Computed values

polar orthorhombic (Pca21) ZrO2 with Sc on 12.5% of the cation sites and Nb on 12.5% of the cation sites, stress-free, one quasi-random Zr24Sc4Nb4O64 cell, single domain, axis 1 the long one and 3 along the polarization as counted from fluorite by r²SCAN (remark: not checked against measurements) -> piezoelectric constant e33 -1.64 C/m², piezoelectric constant e31 -2.74 C/m², piezoelectric constant e32 -2.21 C/m², piezoelectric constant e15 -0.46 C/m², piezoelectric constant e24 0.76 C/m²
polar orthorhombic (Pca21) Hf0.5Zr0.5O2 with Ga on 12.5% of the cation sites and compensating vacancies on 3.12% of the O sites, (111) film at +2% biaxial strain, one quasi-random Hf14Zr14Ga4O62 cell, single domain, axis 1 the long one and 3 along the polarization as counted from fluorite by LDA (remark: not checked against measurements; the polar phase is strongly distorted) -> piezoelectric constant e33 -1.56 C/m², piezoelectric constant e31 -0.85 C/m², piezoelectric constant e32 -1.65 C/m², piezoelectric constant e15 -0.10 C/m², piezoelectric constant e24 1.00 C/m²
wurtzite-type AlN with magnesium substituted on 8.33% and silicon on 8.33% of the cation sites, film orientation (0001), +3% biaxial strain, single quasi-random Al₄₀Mg₄Si₄N₄₈ supercell, mono-domain by LDA (remark: not checked against measurements) -> piezoelectric constant e33 2.36 C/m², piezoelectric constant e31 -0.50 C/m², piezoelectric constant e15 -0.16 C/m², piezoelectric constant e31,f of a clamped film -1.51 C/m²
wurtzite-structure AlN with 8.33% of its cation sites occupied by Sc, film orientation (0001), +3% biaxial strain, single quasi-random Al₄₄Sc₄N₄₈ supercell, mono-domain by r²SCAN (remark: not checked against measurements) -> piezoelectric constant e33 2.42 C/m², piezoelectric constant e31 -0.46 C/m², piezoelectric constant e15 -0.09 C/m², piezoelectric constant e31,f of a clamped film -1.55 C/m²
polar orthorhombic Hf₀.₅Zr₀.₅O₂ (space group 29) with cation-site Ca at 6.25% and compensating O vacancies on 3.12% of the O sublattice, coherently strained (111) film, -2% biaxial, disorder represented by one Hf₁₅Zr₁₅Ca₂O₆₂ quasirandom cell, single ferroelectric domain, 1-axis long, 3-axis parallel to the fluorite-referenced polarization by PBEsol (remark: not checked against measurements) -> piezoelectric constant e33 -1.67 C/m², piezoelectric constant e31 -0.52 C/m², piezoelectric constant e32 -1.81 C/m², piezoelectric constant e15 -0.13 C/m², piezoelectric constant e24 0.66 C/m²
polar orthorhombic (Pca21) HfO2 with Zr on 25% of the cation sites, with the dopants filling adjacent cation planes in turn, normal to the polar phase's c axis, stress-free, Hf24Zr8O64 cell, single domain, axis 1 the long one and 3 along the polarization as counted from fluorite by PBEsol (remark: not checked against measurements) -> piezoelectric constant e33 -1.38 C/m², piezoelectric constant e31 -1.53 C/m², piezoelectric constant e32 -1.48 C/m², piezoelectric constant e15 -0.23 C/m², piezoelectric constant e24 0.71 C/m²
O-substituted wurtzite Al₀.₇₅Sc₀.₂₅N (anion-site fraction 12.5%) with compensating cation vacancies (cation-site fraction 4.17%), zero pressure, one Al₃₄Sc₁₂N₄₂O₆ SQS, single-domain state by r2SCAN+rVV10 (remark: not checked against measurements) -> piezoelectric constant e33 2.01 C/m², piezoelectric constant e31 -0.60 C/m², piezoelectric constant e15 -0.24 C/m², piezoelectric constant e31,f of a clamped film -1.59 C/m²
wurtzite Al0.75Sc0.25N with Ga on 8.33% of the cation sites, stress-free, one quasi-random Al32Sc12Ga4N48 cell, single domain by HSE06 (remark: not checked against measurements) -> piezoelectric constant e33 2.13 C/m², piezoelectric constant e31 -0.68 C/m², piezoelectric constant e15 -0.27 C/m², piezoelectric constant e31,f of a clamped film -1.76 C/m²
ZrO₂ (Pca2₁) doped with Ge at 6.25% of the cation sublattice, coherently strained (111) film, -2% biaxial, disorder represented by one Zr₃₀Ge₂O₆₄ quasirandom cell, single ferroelectric domain, 1-axis long, 3-axis parallel to the fluorite-referenced polarization by LDA (remark: not checked against measurements) -> piezoelectric constant e33 -3.10 C/m², piezoelectric constant e31 -1.89 C/m², piezoelectric constant e32 -2.85 C/m², piezoelectric constant e15 -0.26 C/m², piezoelectric constant e24 1.07 C/m²
wurtzite-type GaN with calcium substituted on 4.17% and silicon on 4.17% of the cation sites, zero pressure, one Ga₄₄Ca₂Si₂N₄₈ SQS, single-domain state by r²SCAN (remark: not checked against measurements) -> piezoelectric constant e33 0.75 C/m², piezoelectric constant e31 -0.40 C/m², piezoelectric constant e15 -0.30 C/m², piezoelectric constant e31,f of a clamped film -0.60 C/m²
wurtzite-structure AlN with 33.3% of its cation sites occupied by Lu, film orientation (0001), 0% biaxial strain, single quasi-random Al₃₂Lu₁₆N₄₈ supercell, mono-domain by r²SCAN (remark: not checked against measurements) -> piezoelectric constant e33 2.09 C/m², piezoelectric constant e31 -0.71 C/m², piezoelectric constant e15 -0.29 C/m², piezoelectric constant e31,f of a clamped film -1.85 C/m²
wurtzite-type AlN with gallium substituted on 4.17% and lutetium on 4.17% of the cation sites, zero pressure, one Al₄₄Ga₂Lu₂N₄₈ SQS, single-domain state by PBEsol (remark: not checked against measurements) -> piezoelectric constant e33 1.60 C/m², piezoelectric constant e31 -0.64 C/m², piezoelectric constant e15 -0.34 C/m², piezoelectric constant e31,f of a clamped film -1.17 C/m²